{"formula": "rhombohedral barium titanium oxide", "sg": "R3m", "case": "Cu_Ti defect", "xc": "HSE06", "remark": "this method missed its lab check on levels", "ZPL energy for hole capture by the -3 charge state [eV]": 3.11, "Franck-Condon shift dFC for capture of a hole by a center of charge -3 [eV]": 0.99, "mean phonon energy of the q → q + 1 hole-capture transition with q = -3 [meV]": 73, "lower limit on the Huang–Rhys factor for hole capture by a center of charge -3": 13.6, "classical hole capture barrier (q = -3) [eV]": 1.13, "emission peak energy for radiative hole capture in charge state -3 [eV]": 2.12}
{"formula": "B1 magnesium monoxide", "case": "Zn_i defect", "xc": "HSE06", "remark": "a lower state may be missing; a charge may not be stable; this method missed its lab check on levels", "ZPL energy for hole capture by the +1 charge state [eV]": 5.07, "Franck-Condon shift dFC for capture of a hole by a center of charge +1 [eV]": 1.86, "mean phonon energy of the q → q + 1 hole-capture transition with q = +1 [meV]": 57, "classical hole capture barrier (q = +1) [eV]": 1.38, "emission peak energy for radiative hole capture in charge state +1 [eV]": 3.21, "luminescence band width at 300 K for capture of a hole by the defect with charge +1 [eV]": 0.86}
{"formula": "cubic zinc telluride", "case": "As_Zn defect", "xc": "HSE06", "remark": "a charge may not be stable", "ZPL energy for hole capture by the 0 charge state [eV]": 1.26, "Franck-Condon shift dFC for capture of a hole by a center of charge 0 [eV]": 0.74, "mean phonon energy of the q → q + 1 hole-capture transition with q = 0 [meV]": 11, "lower limit on the Huang–Rhys factor for hole capture by a center of charge 0": 70.0, "classical hole capture barrier (q = 0) [eV]": 0.09, "emission peak energy for radiative hole capture in charge state 0 [eV]": 0.52}
{"formula": "ferroelectric lithium metaniobate", "sg": "R3c", "case": "Mo_Li defect", "xc": "r2SCAN with HSE06 band edges", "remark": "an unsure finite-size correction", "ZPL energy for hole capture by the +4 charge state [eV]": 2.70, "Franck-Condon shift dFC for capture of a hole by a center of charge +4 [eV]": 1.02, "mean phonon energy of the q → q + 1 hole-capture transition with q = +4 [meV]": 72, "lower limit on the Huang–Rhys factor for hole capture by a center of charge +4": 14.2, "classical hole capture barrier (q = +4) [eV]": 0.69, "luminescence band width at 300 K for capture of a hole by the defect with charge +4 [eV]": 0.68}
{"formula": "2H-molybdenum(IV) selenide", "sg": "P6_3/mmc", "case": "Zn_i defect", "xc": "DD-RSH-CAM", "remark": "a lower state may be missing; this method missed its lab check on levels", "ZPL energy for hole capture by the 0 charge state [eV]": 0.81, "Franck-Condon shift dFC for capture of a hole by a center of charge 0 [eV]": 0.02, "emission peak energy for radiative hole capture in charge state 0 [eV]": 0.78, "luminescence band width at 300 K for capture of a hole by the defect with charge 0 [eV]": 0.08}
{"formula": "wurtzite gallium mononitride", "sg": "P6_3mc", "case": "Re_Ga defect", "xc": "DD-RSH-CAM", "ZPL energy for hole capture by the +1 charge state [eV]": 2.43, "Franck-Condon shift dFC for capture of a hole by a center of charge +1 [eV]": 0.55, "mean phonon energy of the q → q + 1 hole-capture transition with q = +1 [meV]": 77, "lower limit on the Huang–Rhys factor for hole capture by a center of charge +1": 7.2, "classical hole capture barrier (q = +1) [eV]": 1.59, "emission peak energy for radiative hole capture in charge state +1 [eV]": 1.87}
{"formula": "wurtzite ZnO", "sg": "P63mc", "case": "Nb on Zn's site", "xc": "DD-RSH-CAM", "ZPL energy for hole capture by the +2 charge state [eV]": 3.13, "Franck-Condon shift dFC for capture of a hole by a center of charge +2 [eV]": 1.38, "mean phonon energy of the q → q + 1 hole-capture transition with q = +2 [meV]": 78, "lower limit on the Huang–Rhys factor for hole capture by a center of charge +2": 17.8, "classical hole capture barrier (q = +2) [eV]": 0.55, "emission peak energy for radiative hole capture in charge state +2 [eV]": 1.75}
{"formula": "monoclinic hafnium dioxide", "sg": "P2_1/c", "case": "Ru_i defect", "xc": "r2SCAN with HSE06 band edges", "remark": "a lower state may be missing", "zero-phonon transition energy for electron capture by the q = +2 defect [eV]": 3.04, "E_rel (e⁻ capture at q = +2) [eV]": 2.06, "average phonon energy for electron capture in charge state +2 [meV]": 43, "classical barrier for nonradiative electron capture in the +2 charge state [eV]": 0.12, "FWHM at 300 K of the luminescence from electron capture by a centre of charge +2 [eV]": 0.85}
{"formula": "rutile titanium(IV) oxide", "sg": "P4_2/mnm", "case": "Sb_Ti defect", "xc": "r2SCAN with HSE06 band edges + a polaron self-interaction correction", "remark": "this method missed its lab check on levels", "ZPL energy for hole capture by the 0 charge state [eV]": 3.17, "Franck-Condon shift dFC for capture of a hole by a center of charge 0 [eV]": 0.66, "mean phonon energy of the q → q + 1 hole-capture transition with q = 0 [meV]": 82, "lower limit on the Huang–Rhys factor for hole capture by a center of charge 0": 8.1, "classical hole capture barrier (q = 0) [eV]": 2.40, "luminescence band width at 300 K for capture of a hole by the defect with charge 0 [eV]": 0.57}
{"formula": "sinoite (disilicon dinitride oxide)", "case": "Ba_Si defect", "xc": "r2SCAN with HSE06 band edges", "zero-phonon transition energy for electron capture by the q = -1 defect [eV]": 3.58, "E_rel (e⁻ capture at q = -1) [eV]": 1.15, "average phonon energy for electron capture in charge state -1 [meV]": 87, "classical barrier for nonradiative electron capture in the -1 charge state [eV]": 1.27, "FWHM at 300 K of the luminescence from electron capture by a centre of charge -1 [eV]": 0.77}
{"formula": "CuAu-ordered GaAlAs2", "sg": "P-4m2", "case": "Fe on Ga's site, an ordered alloy", "xc": "HSE06", "remark": "this method missed its lab check on levels", "zero-phonon transition energy for electron capture by the q = 0 defect [eV]": 1.29, "E_rel (e⁻ capture at q = 0) [eV]": 0.11, "luminescence peak if a centre of charge 0 captures an electron radiatively [eV]": 1.18, "FWHM at 300 K of the luminescence from electron capture by a centre of charge 0 [eV]": 0.18}
{"formula": "hexagonal La2O3", "sg": "P-3m1", "case": "Ti on La's site", "xc": "r2SCAN with HSE06 band edges", "remark": "this method missed its lab check on levels", "ZPL energy for hole capture by the 0 charge state [eV]": 4.24, "Franck-Condon shift dFC for capture of a hole by a center of charge 0 [eV]": 1.25, "mean phonon energy of the q → q + 1 hole-capture transition with q = 0 [meV]": 67, "lower limit on the Huang–Rhys factor for hole capture by a center of charge 0": 18.7, "classical hole capture barrier (q = 0) [eV]": 1.78, "luminescence band width at 300 K for capture of a hole by the defect with charge 0 [eV]": 0.74}
{"formula": "wurtzite beryllium monoxide", "sg": "P6_3mc", "case": "Ga_Be defect", "xc": "r2SCAN with HSE06 band edges", "remark": "this method missed its lab check on levels", "ZPL energy for hole capture by the -1 charge state [eV]": 6.96, "Franck-Condon shift dFC for capture of a hole by a center of charge -1 [eV]": 1.83, "mean phonon energy of the q → q + 1 hole-capture transition with q = -1 [meV]": 81, "lower limit on the Huang–Rhys factor for hole capture by a center of charge -1": 22.4, "classical hole capture barrier (q = -1) [eV]": 3.60, "luminescence band width at 300 K for capture of a hole by the defect with charge -1 [eV]": 0.95}
{"formula": "dysprosium(III) oxide", "sg": "Ia-3", "case": "Al_Dy defect, Wyckoff 8a site, 6-fold coordinated by O, mean neighbour distance 2.28 Å", "xc": "r2SCAN with HSE06 band edges + a polaron self-interaction correction", "zero-phonon transition energy for electron capture by the q = +1 defect [eV]": 4.41, "E_rel (e⁻ capture at q = +1) [eV]": 1.31, "average phonon energy for electron capture in charge state +1 [meV]": 56, "lower bound on the HR factor for electron capture at charge +1": 23.5, "classical barrier for nonradiative electron capture in the +1 charge state [eV]": 1.82, "FWHM at 300 K of the luminescence from electron capture by a centre of charge +1 [eV]": 0.72}
{"formula": "monoclinic zirconium oxide", "sg": "P2_1/c", "case": "Ni_i defect", "xc": "r2SCAN with HSE06 band edges", "remark": "a lower state may be missing", "ZPL energy for hole capture by the +1 charge state [eV]": 2.80, "Franck-Condon shift dFC for capture of a hole by a center of charge +1 [eV]": 1.10, "mean phonon energy of the q → q + 1 hole-capture transition with q = +1 [meV]": 63, "lower limit on the Huang–Rhys factor for hole capture by a center of charge +1": 17.6, "classical hole capture barrier (q = +1) [eV]": 0.66, "luminescence band width at 300 K for capture of a hole by the defect with charge +1 [eV]": 0.68}
{"formula": "monoclinic arsenic(III) selenide", "case": "Sn_As defect, site 4e (3 × Se, mean bond length 2.42 Å)", "xc": "DD-RSH-CAM", "remark": "a charge may not be stable; this method missed its lab check on levels", "zero-phonon transition energy for electron capture by the q = 0 defect [eV]": 1.27, "E_rel (e⁻ capture at q = 0) [eV]": 0.40, "average phonon energy for electron capture in charge state 0 [meV]": 17, "lower bound on the HR factor for electron capture at charge 0": 24.0, "classical barrier for nonradiative electron capture in the 0 charge state [eV]": 0.47, "luminescence peak if a centre of charge 0 captures an electron radiatively [eV]": 0.86}